Computed values

DFT (PBE) predicts that InGaO3 (space group R3c, #161) has a heat of formation of -1.7 eV atom⁻¹. r2SCAN meta-GGA predicts that Sc2V (space group P-6m2, #187) (remark: doubtful: it includes the strain energy of another functional's geometry) has a heat of formation of 0.2 eV atom⁻¹. r2SCAN meta-GGA gives ordered Mg2BiBr0.5Cl0.5 (space group P2/m, #10) (remark: doubtful: it includes the strain energy of another functional's geometry) a heat of formation of -0.8 eV atom⁻¹. r2SCAN meta-GGA predicts that SnGeSi4 (space group P3m1) has a heat of formation of 0.1 eV atom⁻¹. MACE-MPA-0 (machine-learned potential) predicts that ZrW3Si4 (space group Cmc21, #36) has a heat of formation of -0.2 eV atom⁻¹. SevenNet-0 (machine-learned potential) predicts that TiSi2C3 (space group P63mc, #186) has a heat of formation of -0.3 eV atom⁻¹. DFT-LDA predicts that Cs4ZnCl6 (space group Im-3m, #229) (remark: doubtful: it includes the strain energy of another functional's geometry) has a heat of formation of -1.9 eV atom⁻¹. Measurements on MgSe (Fm-3m) find a formation enthalpy of -272.3 kJ/mol (rocksalt, 298 K). PBE+D3 predicts that rock-salt MgSe (space group Fm-3m) has a heat of formation of -1.3 eV atom⁻¹.